With BEEF-vdW, we obtain for the (010) surface of SrZnSn2 (P21/m) (11.3 Å film) (remark: doubtful: it includes the strain energy of another functional's geometry) an E_surf of 0.5 J m⁻².

With HSE06, we obtain for the (11-20) face of Hf2CSn (R3m) (film thickness 9.9 Å) (remark: doubtful: it includes the strain energy of another functional's geometry) an E_surf of 2.2 J m⁻².

Calculations on the (001) face of Sc4AsSe4 (I4/m) (film thickness 5.4 Å) with BEEF-vdW (remark: doubtful: it includes the strain energy of another functional's geometry) yield an E_surf of 0.4 J m⁻².

Calculations on the (100) surface of Ti2RuNiGe2 (Pmn21) (7.6 Å film) with PET-OMat-S (machine-learned potential) yield an E_surf of 1.9 J m⁻².

Calculations on the (100) face of Y5Bi4Se (I4/m) (film thickness 14.5 Å) with PBEsol yield an E_surf of 0.8 J m⁻².

Calculations on the (110) face of MgNbPt2 (P4/mmm) (film thickness 4.0 Å) with PBEsol yield an E_surf of 2.1 J m⁻².

Calculations on the (100) face of CaAuAl (P4/nmm) (film thickness 6.4 Å) with r2SCAN yield an E_surf of 1.0 J m⁻².

Calculations on the (110) surface of Cs2AgRhF6 (Fm-3m) (6.2 Å film) with r2SCAN+SOC (remark: doubtful: it includes the strain energy of another functional's geometry) yield an E_surf of 0.4 J m⁻².

With r2SCAN+D4, we obtain for the (001) face of LiO2 (Pa-3) (film thickness 4.8 Å) (remark: doubtful: the cells may be in different spin or electronic states, so their differences needn't come from the stated change) an E_surf of 0.1 J m⁻².

Calculations on the (010) surface of HgSn3SbP (P21/m) (4.0 Å film) with GAM (remark: doubtful: it includes the strain energy of another functional's geometry) yield an E_surf of 0.1 J m⁻².

With SevenNet-l3i5 (machine-learned potential), we obtain for the (10-11) face of ilmenite ZnSnO3 (film thickness 13.1 Å) an E_surf of 1.5 J m⁻².

Calculations on the (100) face of Cr2NiB2 (Immm) (film thickness 10.6 Å) with HISS (remark: doubtful: it includes the strain energy of another functional's geometry) yield an E_surf of 4.1 J m⁻².

Calculations on the (11-20) face of Na3SmBr6 (R-3) (film thickness 3.7 Å) with PBEsol yield an E_surf of 0.2 J m⁻².

Calculations on the (100) face of V7Co (I4/mmm) (film thickness 4.1 Å) with MEAM (force field) yield an E_surf of 2.4 J m⁻².

With r2SCAN+SOC, we obtain for the (110) face of NbW2Ge2Si4 (I4mm) (film thickness 9.2 Å) (remark: doubtful: it includes the strain energy of another functional's geometry) an E_surf of 2.1 J m⁻².

With HSE06, we obtain for the (11-20) face of SrAuBi (P-6m2) (film thickness 14.3 Å) (remark: doubtful: it includes the strain energy of another functional's geometry) an E_surf of 0.6 J m⁻².

Calculations on the (110) face of MoNi2Zn (P4/mmm) (film thickness 11.1 Å) with BEEF-vdW (remark: doubtful: it includes the strain energy of another functional's geometry) yield an E_surf of 2.1 J m⁻².

Calculations on the (110) face of Ti2W2C3 (C2/m) (film thickness 8.7 Å) with LDA (remark: doubtful: it includes the strain energy of another functional's geometry) yield an E_surf of 3.4 J m⁻².

Calculations on the (001) face of NiPt (I4_1/amd) (film thickness 3.8 Å) with PBEsol yield an E_surf of 2.4 J m⁻².

Calculations on the (010) surface of PbSn5Se6 (C2/m) (19.0 Å film) with PBEsol yield an E_surf of 0.4 J m⁻².

Calculations on the (11-20) face of La3P2 (R-3m) (film thickness 4.1 Å) with PET-OMAD-S (machine-learned potential) yield an E_surf of 0.8 J m⁻².

Calculations on the (001) face of TiVSi4 (C2/m) (film thickness 14.2 Å) with GAM (remark: doubtful: it includes the strain energy of another functional's geometry) yield an E_surf of 2.1 J m⁻².

Calculations on the (001) face of WPd4 (I4/m) (film thickness 3.8 Å) with r2SCAN+SOC (remark: doubtful: it includes the strain energy of another functional's geometry) yield an E_surf of 2.0 J m⁻².

Calculations on the (010) surface of La4CSe3 (P2/c) (8.4 Å film) with PET-OMat-S (machine-learned potential) yield an E_surf of 0.6 J m⁻².

With optPBE-vdW, we obtain for the (110) surface of Ag4CuIn (P4/mmm) (8.4 Å film) (remark: doubtful: it includes the strain energy of another functional's geometry) an E_surf of 0.8 J m⁻².

With HSE06, we obtain for the (100) face of NiAgCu5 (I4mm) (film thickness 5.3 Å) (remark: doubtful: it includes the strain energy of another functional's geometry) an E_surf of 1.4 J m⁻².

With HSE06, we obtain for the (11-20) face of Zr3N2 (R3m) (film thickness 6.4 Å) (remark: doubtful: it includes the strain energy of another functional's geometry) an E_surf of 2.2 J m⁻².

Calculations on the (100) face of InAl2NP2 (Imm2) (film thickness 3.8 Å) with SG4 (remark: doubtful: it includes the strain energy of another functional's geometry) yield an E_surf of 0.7 J m⁻².

Calculations on the (001) face of ScAg2Zn (Cmcm) (film thickness 6.9 Å) with PET-OMat-S (machine-learned potential) yield an E_surf of 1.0 J m⁻².

Calculations on the (100) face of Sr2NiH5 (I4mm) (film thickness 5.2 Å) with optB88-vdW (remark: doubtful: it includes the strain energy of another functional's geometry) yield an E_surf of 0.9 J m⁻².

With r2SCAN+rVV10+SOC, we obtain for the (10-10) face of LaRuZn (P-62m) (film thickness 12.0 Å) an E_surf of 1.3 J m⁻².

With EAM (force field), we obtain for the (110) face of Ti3MoCu2 (P4/mmm) (film thickness 4.4 Å) an E_surf of 1.6 J m⁻².